| Formula | System | Method | Remark | Surface excess energy per unit area, averaged over the top and bottom surfaces and referenced to the crystal and free NH3 and H2O at 0 K [J/m²] | Relative energy (references: monoclinic P21/c bulk, free NH3 and free H2O, 0 K) [meV per cation] |
|---|---|---|---|---|---|
| Pca2_1 HfO2 (001) slab in vacuum (6 cation layers) | polar c axis, 2 O replaced by NH per 26 Å² cell on each surface, faces labeled by the as-cut polarization | r2SCAN on r2SCAN+rVV10 geometries | not checked against measurements; the film left that phase as it relaxed, and what it became depends on the search | 2.906 | 853.7 |